{"compound": "Fe3Ni3Rh2", "space_group": "Pmmm", "method": "r2SCAN", "permittivity at 633 nm (ε1)": -4.5, "permittivity at 633 nm (ε2)": 33}
{"compound": "La2Ag6In", "space_group": "P-3m1", "method": "r2SCAN", "permittivity at 633 nm (ε1)": -11, "permittivity at 633 nm (ε2)": 14}
{"compound": "LiMg2Ga", "space_group": "Fm-3m", "method": "r2SCAN", "permittivity at 633 nm (ε1)": 9.0, "permittivity at 633 nm (ε2)": 65}
{"compound": "Mg2Pd3Ag2", "space_group": "R-3m", "method": "r2SCAN", "permittivity at 633 nm (ε1)": -8.9, "permittivity at 633 nm (ε2)": 12}